DFT results

PdNa2Se2 (Cmc2_1) by r2SCAN+rVV10 -> net magnetic moment μ 0.0 μ_B/atom
LuO(OH) (Pnma) by r2SCAN+D4 -> net magnetic moment μ 0.0 μ_B/atom
ScAgO2 (P6_3/mmc) by DFT-PBE -> net magnetic moment μ 0.0 μ_B/atom
NiAgF3 (R-3c) by DFT-r2SCAN -> net magnetic moment μ 0.0 μ_B/atom
TlLuMo2O8 (P-3m1) by DFT-r2SCAN -> net magnetic moment μ 0.0 μ_B/atom
Tl2GeTeO6 (R3) by DFT-r2SCAN -> net magnetic moment μ 0.0 μ_B/atom
UO2Cl (Cmmm) by r2SCAN+rVV10 -> net magnetic moment μ 0.0 μ_B/atom
Mn2CuKO6 (C2/m) by r2SCAN+U -> net magnetic moment μ 0.0 μ_B/atom
ScPt2Sn (Fm-3m) by DFT-r2SCAN -> net magnetic moment μ 0.0 μ_B/atom
thiospinel Ti2CuS4 (Fd-3m) by DFT-r2SCAN -> net magnetic moment μ 0.1 μ_B/atom
AuAgI4 (P2_1/c) by HSE06+D3 -> net magnetic moment μ 0.0 μ_B/atom
Al2PtLu (Cmcm) by DFT-PBE -> net magnetic moment μ 0.0 μ_B/atom
CsH (caesium hydride) (Cmme) by DFT-r2SCAN -> net magnetic moment μ 0.0 μ_B/atom
RuTaB (P-62m) by DFT-r2SCAN -> net magnetic moment μ 0.0 μ_B/atom
Tm2CaO4 (Fd-3m) by r2SCAN+rVV10 (remark: 4f moments left out) -> net magnetic moment μ 0.0 μ_B/atom
MoO(OH) (Pmn21) by DFT-r2SCAN -> net magnetic moment μ 0.0 μ_B/atom
CuCoSe2O6 (P2_1/c) by r2SCAN+U (remark: the magnetic order is undecided) -> net magnetic moment μ 0.2 μ_B/atom
PrMn7O12 (Im-3) by DFT-r2SCAN (remark: 4f moments left out) -> net magnetic moment μ 1.4 μ_B/atom
VSe2 (vanadium(IV) selenide) (P-3m1) by DFT-PBE -> net magnetic moment μ 0.0 μ_B/atom
Pt2BiTe3 (P-3m1) by r2SCAN+rVV10 -> net magnetic moment μ 0.0 μ_B/atom
GaZnEuO4 (R3m) by DFT-r2SCAN (remark: the magnetic order is undecided) -> net magnetic moment μ 0.9 μ_B/atom
NiCrSbO6 (P42nm) by DFT-r2SCAN -> net magnetic moment μ 0.3 μ_B/atom
Pt3BaB2 (P6/mmm) by DFT-r2SCAN -> net magnetic moment μ 0.0 μ_B/atom
LiTlO (Pmmn) by r2SCAN+rVV10 -> net magnetic moment μ 0.0 μ_B/atom
Li2AuF5 (I4/mcm) by DFT-r2SCAN -> net magnetic moment μ 0.0 μ_B/atom
BeMo (Pm-3m) by DFT-r2SCAN -> net magnetic moment μ 0.0 μ_B/atom
MnYBr (P-3m1) by r2SCAN+rVV10 -> net magnetic moment μ 0.0 μ_B/atom
Mn2LuB2 (I4/mmm) by DFT-PBE -> net magnetic moment μ 0.0 μ_B/atom
IrOsTaZr (Cmcm) by DFT-PBE -> net magnetic moment μ 0.0 μ_B/atom
SnClF (stannous chlorofluoride) (Pnma) by r2SCAN+rVV10 -> net magnetic moment μ 0.0 μ_B/atom
trirutile lithium hexafluorotitanate by r2SCAN+U -> net magnetic moment μ 0.0 μ_B/atom
Y3Ge (Cmcm) by DFT-r2SCAN -> net magnetic moment μ 0.0 μ_B/atom